Relaxed structures from a DFT study of the reaction AlH3(N(CH3)3)* → AlH3* + N(CH3)3* on Al-terminated γ-TiAl(110) precovered with 6.6 I per nm²

They can include metastable forms and reference structures, such as a clean host or a free molecule. Learned potentials proposed many of the starting structures, and made any amorphous part.

A slab (Al48I9Ti36), relaxed in rev-vdW-DF2 with the first 48 atoms held:
93
Lattice="12.1905 0 0 -4.0635 11.2331 0 0 0 27.5" pbc="T T F"
Al 0 1.404 6
Al 4.064 1.404 6
Al 8.127 1.404 6
Al 0 4.212 6
Al 4.064 4.212 6
Al 8.127 4.212 6
Al 0 7.021 6
Al 4.064 7.021 6
Al 8.127 7.021 6
Al 0 9.829 6
Al 4.064 9.829 6
Al 8.127 9.829 6
Ti 2.032 0 7.404
Ti 6.095 0 7.404
Ti 10.159 0 7.404
Ti 2.032 2.808 7.404
Ti 6.095 2.808 7.404
Ti 10.159 2.808 7.404
Ti -2.032 5.617 7.404
Ti 2.032 5.617 7.404
Ti 6.095 5.617 7.404
Ti -2.032 8.425 7.404
Ti 2.032 8.425 7.404
Ti 6.095 8.425 7.404
Al 0 1.404 8.808
Al 4.064 1.404 8.808
Al 8.127 1.404 8.808
Al 0 4.212 8.808
Al 4.064 4.212 8.808
Al 8.127 4.212 8.808
Al 0 7.021 8.808
Al 4.064 7.021 8.808
Al 8.127 7.021 8.808
Al 0 9.829 8.808
Al 4.064 9.829 8.808
Al 8.127 9.829 8.808
Ti 2.032 0 10.212
Ti 6.095 0 10.212
Ti 10.159 0 10.212
Ti 2.032 2.808 10.212
Ti 6.095 2.808 10.212
Ti 10.159 2.808 10.212
Ti -2.032 5.617 10.212
Ti 2.032 5.617 10.212
Ti 6.095 5.617 10.212
Ti -2.032 8.425 10.212
Ti 2.032 8.425 10.212
Ti 6.095 8.425 10.212
Al 4.058 1.413 11.595
Al -0.005 4.165 11.598
Al 4.057 4.252 11.589
Al -0.018 6.998 11.582
Al 0 9.822 11.583
Al 8.156 9.82 11.645
Al 0.015 1.365 11.672
Al 8.109 1.425 11.719
Al 8.127 4.213 11.658
Al 8.133 7.021 11.695
Al 4.063 7.058 11.657
Al 4.046 9.861 11.681
Ti 1.97 5.599 12.897
Ti 6 0.016 13.009
Ti 2.08 2.793 12.967
Ti 5.997 2.903 13.002
Ti -1.925 8.382 12.995
Ti 1.992 8.427 12.986
Ti 6.109 8.539 12.996
Ti -1.915 11.201 13.037
Ti 10.223 2.766 13.064
Ti -1.96 5.531 13.055
Ti 6.042 5.663 13.052
Ti 6.105 11.225 13.083
Al 0.134 4.152 14.333
Al 8.072 4.112 14.412
Al 3.925 4.232 14.389
Al 0.07 6.941 14.447
Al 8.271 9.957 14.408
Al 4.06 1.438 14.494
Al 0.006 9.807 14.452
Al 3.27 7.011 14.819
Al 3.187 9.85 14.929
Al 0.947 1.426 14.973
Al 6.982 1.469 15.018
Al 9.397 6.544 15.335
I 5.995 7.135 15.372
I 9.868 1.366 15.502
I 8.778 8.798 16.846
I 3.17 5.28 16.939
I 0.334 8.238 16.877
I 5.276 1.604 17.137
I 8.676 4.803 17.247
I 4.052 9.757 17.382
I 1 1.626 17.53
